Na2NiZnO4 (No. 10), +2.4% strain along [100], no Poisson relaxation by DFT-r2SCAN => lowest zone-center optical phonon frequency (negative if imaginary) 118.9 cm^-1
In4Ga3P3As4 (No. 160), +3% strain along [0001], no Poisson relaxation by PET-OMat-S (machine-learned potential) => lowest zone-center optical phonon frequency (negative if imaginary) 29.48 cm^-1
CdGaAlSSe3 (No. 1), -2% biaxial strain parallel to (001) by DFT-HSE06 => lowest zone-center optical phonon frequency (negative if imaginary) 66.80 cm^-1
wurtzite zinc telluride, [0001], [1-100] shear strain component = +2.25% by DFT-PBEsol => lowest zone-center optical phonon frequency (negative if imaginary) 42.19 cm^-1, isotropic average of the lattice thermal conductivity tensor at 300 K 17.08 W m⁻¹ K⁻¹, in-plane (⊥ c) lattice thermal conductivity at 300 K 17.08 W m⁻¹ K⁻¹, phonon thermal conductivity along the c-axis at 300 K 17.09 W m⁻¹ K⁻¹, average lattice thermal conductivity of the isotopically pure crystal at 300 K 17.70 W m⁻¹ K⁻¹ [experimental value: unstrained ZnTe (F-43m): thermal conductivity = 0.18 W/(cm K), or 18 W/(m K) (300 K, lattice part); unstrained ZnTe (cubic, F-43m): thermal conductivity = 0.18 W/(cm K) (300 K)]
ScZrRuCu (No. 216) by MACE-MPA-0 (machine-learned potential) => lowest zone-center optical phonon frequency (negative if imaginary) 109.3 cm^-1
YAlGa (No. 187) by GAM (remark: doubtful: it relaxed to a cell whose proportions differ from the given one's by over 8%) => lowest zone-center optical phonon frequency (negative if imaginary) 108.7 cm^-1
NiCuSb2 (No. 164), +2% (11-20) biaxial strain, out-of-plane dimension fixed by DFT-PBEsol => lowest zone-center optical phonon frequency (negative if imaginary) 103.4 cm^-1
NbCo5 (No. 65) by DFT-PBEsol => lowest zone-center optical phonon frequency (negative if imaginary) 150.3 cm^-1
monoclinic silicon monoarsenide, at 3 gigapascals by r2SCAN+D3(BJ) => lowest zone-center optical phonon frequency (negative if imaginary) 71.19 cm^-1
VMnGa (No. 107), +1.5% [001] uniaxial strain by DFT-r2SCAN => lowest zone-center optical phonon frequency (negative if imaginary) 192.9 cm^-1
MgZnSSe (No. 123) by DFT-HSE06 => lowest zone-center optical phonon frequency (negative if imaginary) -100.3 cm^-1
AgSbS (C2/m) by PET-OMat-S (machine-learned potential) => lowest zone-center optical phonon frequency (negative if imaginary) 29.47 cm^-1